Calculated properties

AgRhF4 in Cmmm, orthorhombic was studied in r2SCAN+D3(BJ)-ATM, where its average volume per atom equals 15 Å3/atom.
Within HSE06, KRhSe2 in P-3m1, trigonal is found to have an average volume per atom of 23 Å3/atom.